First-principles data

Compound	Symmetry	Method	Result
Cs3ZnCl5	I4/mcm	r²SCAN+rVV10	shear modulus 9.6 GPa; modulus of elasticity 24.1 GPa; Poisson's ratio 0.26; theoretical density 3.58 g/cm^3; K 16.5 GPa; universal anisotropic index 0.62
CaAu2Zn2	No. 139	r2SCAN	⟨q_Bader⟩(Ca) 1.47 e; ⟨q_Bader⟩(Au) -1.09 e; ⟨q_Bader⟩(Zn) 0.36 e
NaTl2YCl6	No. 148	r²SCAN+rVV10	formation energy relative to the convex hull 22 meV atom⁻¹; cohesive energy per atom 3.82 eV/atom; theoretical density 4.33 g/cm^3; formation energy with SOC -1.979 eV/atom
HfNb2Si2	No. 127	r2SCAN	hafnium 5d density of states at the Fermi energy per eV per hafnium atom 0.28; niobium 4d density of states at the Fermi energy per eV per niobium atom 0.31; silicon 3p density of states at the Fermi energy per eV per silicon atom 0.044